Cu at the Σ19 (116)[1-10] symmetric tilt grain boundary in bcc Mo, substituting for Mo 1.9 Å from the boundary plane, one solute atom per 0.61 nm² by r²SCAN (remark: this method missed its lab check) → ΔE<sub>seg</sub> (bulk Mo substitutional reference, negative = exothermic segregation) -0.61 eV
α-cristobalite SiO2(101) with 4.9 single silanols per nm², reaction O-H* + Mo(NMe2)4 → O-Mo(NMe2)3* + HNMe2 (first ligand exchange), 1.63 nm² cell by RPBE//r2SCAN+rVV10 (remark: not checked against measurements; a structure isn't fully relaxed) → ΔE<sub>rxn</sub> from the separated reactants to the separated products 0.35 eV
initially bare Si(111), with adatoms and rest atoms (2×2), after adsorbing 15.6 H per nm², removal of one surface atom as SiH3(g), 1.53 nm² cell by HSE06//r2SCAN+rVV10 (remark: not checked against measurements; a rebuilt layer, which a real surface needn't reach; an upper bound) → lowest removal energy found among the sites, with any ligands supplied by the surface 2.67 eV
H_i in low-density a-InGaZnO<sub>4</sub> (ρ = 4.75 g/cm³), charge -1, as a hydroxyl whose O is bonded to Zn at 2.01 Å, Ga at 2.07 Å, with the next O 2.94 Å from H by r²SCAN (remark: a learned potential made the glass; this method's wavenumbers just missed their lab check) → O-H stretching vibration wavenumber without anharmonic correction 3804 cm-1, d_O-H 0.963 Å, Bader net charge on hydrogen 0.56 e
bond cleavage in CH<sub>3</sub>OH* yielding CH<sub>2</sub>OH* and H* on the (0001) facet of Ru after preadsorption of 1.9 C5H4Et per nm², 1.59 nm² cell by rev-vdW-DF2 (remark: not checked against measurements) → ΔE<sub>rxn</sub> (species adsorbed separately) -0.31 eV
surface-bound Co(CH<sub>3</sub>N(CH<sub>2</sub>)CH<sub>2</sub>CH<sub>2</sub>N(CH<sub>3</sub>)CH<sub>3</sub>)Cl<sub>2</sub> on CoSi (100), Co/Si-terminated by RPBE//rev-vdW-DF2 (remark: the same calculation in rev-vdW-DF2 missed its lab check) → formation energy E<sub>f</sub> with respect to solid cobalt and gaseous CH<sub>4</sub>, NH<sub>3</sub>, HCl and H<sub>2</sub> 6.37 eV
the gas-phase dissociation Mg(NH2)(OiPr) → Mg(OiPr) + NH2 by ωB97M-V//ωB97X-D3(BJ) (remark: not checked against measurements) → bond dissociation energy at 0 K 3.62 eV
α-silicon nitride, substitutional lithium on the silicon site, on the 6c site with 4 N neighbours at a mean 1.74 Å by r2SCAN with HSE06 band edges + a polaron self-interaction correction (remark: an unsure finite-size correction; a charge may not be stable; such peaks were too low in GaN) → E<sub>em</sub> (radiative e⁻ capture, initial charge -2) 2.27 eV